Computed values

SiC in F-43m, F_C substitutional defect at a 90° Shockley partial with Si core, Burgers vector 1/6⟨112⟩, line along ⟨110⟩, glide plane (111), core structure: glide set, with the double-period reconstruction, one defect per 12.3 Å of line by HSE06 on r²SCAN geometries (remark: the same calculation in r2SCAN missed its lab check in Si) -> dislocation binding energy for a Fermi level 0.64 eV above the valence band maximum, positive if attractive 1.18 eV, dislocation binding energy for a Fermi level 2.23 eV above the valence band maximum, positive if attractive 2.35 eV
Ge in Fd-3m, In_Ge at the perfect screw dislocation, Burgers vector 1/2⟨110⟩, line along ⟨110⟩, core structure: glide set, reconstructed with a double period, one defect per 16.1 Å of line by dielectric-dependent r²SCAN hybrid on r²SCAN geometries (remark: the same calculation in r2SCAN missed its lab check in Si; the clean core has a lower form, which was corrected for; an electronic state is unsure) -> defect–dislocation interaction energy at defect charge q = -1, with attraction counted as positive 0.38 eV